DFT results

Q: What does r²SCAN on r²SCAN+rVV10 geometries give for a surface Ti atom (bonded to H and 8 Si, and to C of the adsorbate; level with the adsorbate-free surface's top heavy atom) beside intact adsorbed dicobalt hexacarbonyl tert-butylacetylene on bare C54-TiSi2(001) (coverage 0.64 per nm²) (remark: the thin slab distorts; the surface is metastable, as it has a lower form; partly dissociated, with a bond stretched by over 18%)?
A: The Bader charge of Ti (ground state) is 1.32 e and the Bader charge of Ti (with the core hole, counting its charge) is 0.90 e.